Simulation summary

| crystal | space group | system | theory | remark | result | experiment |
|---|---|---|---|---|---|---|
| hexagonal NaLuO2 | P6_3/mmc | under uniaxial strain of +1% in the [1-100] direction | r2SCAN meta-GGA | - | mean transverse strain -0.175 % | - |
| monoclinic SrCaO4 | C2 | - | r2SCAN+D3(BJ)-ATM | - | hole mass (harmonic mean over directions) 1.600 m_e | - |
| Hg2Zn4S5Se | R3m | +2% biaxial strain in the (0001) plane | Stillinger-Weber (force field) | - | lowest optical phonon at the zone centre (negative if imaginary) 32.95 cm⁻¹ | - |
| trigonal CsInW2O8 | P-3m1 | biaxially strained by -3% in the (10-10) plane | SevenNet-l3i5 (machine-learned potential) | - | volume 21.1 Å³/atom | - |
| tetragonal CdZr | P4/nmm | - | GGA-PBEsol | - | formation energy -0.14 eV/atom | - |
| rutile HfO2 | P42/mnm | -1% biaxial strain in the (001) plane | r2SCAN meta-GGA | - | energy relative to the unstrained cell 3.293 meV/atom; mean in-plane stress, positive in tension -4.083 GPa | - |
| rhombohedral GeBi2Se4 | R-3m | at p = 1 GPa | r2SCAN+rVV10 | - | volume 26.4 Å³/atom | - |
| hexagonal RbZnP | P6_3/mmc | - | PET-OMat-S (machine-learned potential) | - | bulk modulus 35 GPa | - |
| cubic LiScIrP | F-43m | - | WC | - | calculated band gap 0.18 eV | - |
| La3HfSc2Ga6 | Cmmm | - | revTPSS | - | density of states within about 0.4 eV of the Fermi level 0.667 states/eV per atom | - |
| orthorhombic PdAu5 | Cmmm | - | r2SCAN meta-GGA | without LO-TO splitting | highest zone-center phonon 157 cm-1 | - |
| SrPdF6 | Fm-3m | - | DFT-LDA | - | bulk modulus 61 GPa | - |
| BeZn5S3Te3 | P3m1 | - | GGA-PBEsol | - | formation energy -0.55 eV/atom | - |
| hexagonal TiW2N3 | P6_3mc | - | HSE12+SOC | - | calculated band gap 0.00 eV | - |
| tetragonal Ga2MoWO8F2 | P-4m2 | - | PET-OMat-S (machine-learned potential) | - | elastic Debye temperature 389.1 K | - |
| triclinic Na3LiH4S4 | P1 | - | GGA-PBEsol | - | static dielectric constant 5.0 | - |
| hexagonal YGaCO | P6_3mc | - | MACE-MPA-0+D3(BJ) (machine-learned potential) | without LO-TO splitting | highest zone-center phonon 499 cm-1 | - |
| Cd3Hg2SeTe4 | R3m | - | r2SCAN+SOC | - | calculated band gap 0.00 eV | - |
| rhombohedral NaLi2AlF6 | R-3 | - | MS-B86bl | - | formation energy -3.06 eV/atom | - |
| hexagonal ZrPd2Sn | P6_3/mmc | - | HSE06 hybrid DFT | - | volume 18.4 Å³/atom | - |
| monoclinic LuBiO4 | C2/c | - | MVS | - | hole mass (harmonic mean over directions) 3.014 m_e | - |
| orthorhombic Ag3VS2Se2 | Cmm2 | - | RS-DDH | - | calculated band gap 1.89 eV | - |
| orthorhombic indium monosulfide | Fmm2 | - | vdW-DF3-opt2 | - | formation energy -0.61 eV/atom | InS (Pnnm): formation enthalpy -138.1 kJ/mol (298.15 K) |
| trigonal Mo2ZrS3Te3 | P3m1 | - | r2SCAN+rVV10 | - | elastic constant C33 41.69 GPa; elastic constant C44 14.00 GPa; Poisson's ratio (Hill average) 0.239 | - |